Simulation summary

## RhCo3 (space group Pmm2), -1.5% uniaxial strain along [001]
MACE-MPA-0 (machine-learned potential) results
ΔE vs. the undeformed cell: 2.333 meV per atom
uniaxial stress (tension positive): -4.226 GPa

## orthorhombic perovskite BaTiO3, -1.5% strain applied along the [001] axis
DFT-LDA results
ΔE vs. the undeformed cell: 2.072 meV per atom
uniaxial stress (tension positive): -3.918 GPa

## Ba3ZrTi2O9 (space group P4/mmm), +4.5% shear strain between [100] and [001]
r²SCAN results
ΔE vs. the undeformed cell: 9.646 meV per atom
shear stress component: 5.116 GPa

## H2ZnO2, sheet, +2% biaxial strain in its plane
PET-OMat-S (machine-learned potential) results
ΔE vs. the undeformed cell: 3.838 meV per atom
average in-plane stress (tensile positive): 1.685 N/m

## Sc5PtSb3 (space group P6_3/mcm), +3% equibiaxial strain in (0001), other strain components zero
MACE-MPA-0 (machine-learned potential) results
ΔE vs. the undeformed cell: 23.11 meV per atom
average in-plane stress (tensile positive): 5.314 GPa

## Bi2ScIn3Sb2Te12, sheet, -1.5% biaxial strain in its plane
GGA-PBE results
ΔE vs. the undeformed cell: 3.283 meV per atom
average in-plane stress (tensile positive): -1.102 N/m

## BiSb3Se4Te2 (space group Pm), biaxial ε_∥ = +3%, (001) plane
PBE+D3 results
ΔE vs. the undeformed cell: 11.87 meV per atom
average in-plane stress (tensile positive): 2.040 GPa

## WMoTe4 (space group P-3m1), +2% strain applied along the [0001] axis
rev-vdW-DF2 results
ΔE vs. the undeformed cell: 1.145 meV per atom
uniaxial stress (tension positive): 0.758 GPa

## Sr2HfSnO6 (space group I4/m), +1% strain applied along the [110] axis
SevenNet-0+D3(BJ) (machine-learned potential) results
ΔE vs. the undeformed cell: 0.913 meV per atom
uniaxial stress (tension positive): 2.132 GPa

## InSb, +1.2% strain applied along the [111] axis
PET-MAD-S 1.6 (machine-learned potential) results
ΔE vs. the undeformed cell: 1.210 meV per atom
uniaxial stress (tension positive): 0.879 GPa

## GeSi3O8 (space group P2/m), -2.4% strain applied along the [100] axis
rev-vdW-DF2 results
ΔE vs. the undeformed cell: 4.295 meV per atom
uniaxial stress (tension positive): -6.629 GPa

## Sn2HfGeSi2N8 (space group Pm), biaxial ε_∥ = -1.6%, (001) plane
DFT-LDA results
ΔE vs. the undeformed cell: 5.021 meV per atom
average in-plane stress (tensile positive): -3.797 GPa

## Sn3Si7 (space group I-4m2), +1.5% uniaxial strain along [001]
GFN1-xTB (tight binding) results
ΔE vs. the undeformed cell: 1.265 meV per atom
uniaxial stress (tension positive): 0.920 GPa

## WS2 (space group P6_3/mmc), biaxial ε_∥ = +1.5%, (0001) plane
SevenNet-0+D3(BJ) (machine-learned potential) results
ΔE vs. the undeformed cell: 6.728 meV per atom
average in-plane stress (tensile positive): 4.026 GPa

## Ta2O5 (space group Cmmm), +1.5% uniaxial strain along [100]
SevenNet-0 (machine-learned potential) results
ΔE vs. the undeformed cell: 2.279 meV per atom
uniaxial stress (tension positive): 3.464 GPa

## AlNbO4 (space group Imm2), +3% biaxial strain in the (001) plane
GGA-PBE results
ΔE vs. the undeformed cell: 10.14 meV per atom
average in-plane stress (tensile positive): 3.228 GPa

## Hf2V2CN3 (space group C2/m), biaxial ε_∥ = +3%, (100) plane
MACE-MPA-0 (machine-learned potential) results
ΔE vs. the undeformed cell: 23.06 meV per atom
average in-plane stress (tensile positive): 11.35 GPa

## MgO (space group Fm-3m), -0.8% uniaxial strain along [111]
DFT-LDA results
ΔE vs. the undeformed cell: 0.741 meV per atom
uniaxial stress (tension positive): -2.898 GPa

## Mg3ZnO4 (space group P4/mmm), -3.6% uniaxial strain along [001]
rigid-ion Morse (force field) results
ΔE vs. the undeformed cell: 11.11 meV per atom
uniaxial stress (tension positive): -11.20 GPa

## Pb3Sn3S5Se (space group Cm), -1.5% biaxial strain in the (001) plane
PET-OMat-S (machine-learned potential) results
ΔE vs. the undeformed cell: 2.689 meV per atom
average in-plane stress (tensile positive): -1.143 GPa

## NbV2MoS6 (space group R3), +1% biaxial strain in the (0001) plane
MACE-MPA-0 (machine-learned potential) results
ΔE vs. the undeformed cell: 0.874 meV per atom
average in-plane stress (tensile positive): 0.793 GPa

## BaPbTi2O6 (space group P4/mmm), -1% biaxial strain in the (110) plane
MACE-MPA-0+D3(BJ) (machine-learned potential) results
ΔE vs. the undeformed cell: 2.881 meV per atom
average in-plane stress (tensile positive): -3.726 GPa

## La2Ru6SiGe3 (space group P-6m2), -3.6% equibiaxial strain in (0001), other strain components zero
PET-MAD-S 1.6 (machine-learned potential) results
ΔE vs. the undeformed cell: 51.87 meV per atom
average in-plane stress (tensile positive): -14.63 GPa

## Na3OCl (space group Pm-3m), +2% biaxial strain in the (001) plane
DFT-LDA results
ΔE vs. the undeformed cell: 3.829 meV per atom
average in-plane stress (tensile positive): 1.820 GPa